Simulation summary

SnPb$_{6}$S$_{7}$ (R-3), -3% strain applied along the [11-20] axis by DFT (PBEsol) => lattice constant c 10.32 Å, theoretical density 7.482 g/cm³, mean NN distance 2.903 Å, minimum first-shell distance around S 2.874 Å, maximum distance from S to its first-shell neighbors 2.974 Å, mean ε$_{trans}$ 1.036 %
CaCl$_{2}$ (Fm-3m) by GW (G0W0@PBE) => calculated minimum direct band gap 7.916 eV; vs experiment: CaCl2 (Pnnm): band gap = 10.5 eV (single crystal, XPS and quantum yield)